First-principles data

We ran a study of an altermagnet's splitting in HSE06 (with r2SCAN's k-mesh correction) on Ni3O4 (Cmmm) (remark: from a coarse k-mesh) and found that its mean altermagnetic splitting in HSE06 is 0.096 eV. We ran a study of an altermagnet's splitting in HSE06 (with r2SCAN+U's k-mesh correction) on Fe2VO5 (Cc) and found that its mean altermagnetic splitting in HSE06 is 0.050 eV. When Cr2SiO5 (C2/c) is calculated with a study of an altermagnet's splitting in HSE06 (with r2SCAN+U's k-mesh correction), the mean altermagnetic splitting in HSE06 is 0.072 eV. We ran a study of an altermagnet's splitting in HSE06 (with r2SCAN+rVV10's k-mesh correction) on KOs2O5(OH) (Cc) and found that its mean altermagnetic splitting in HSE06 is 0.069 eV.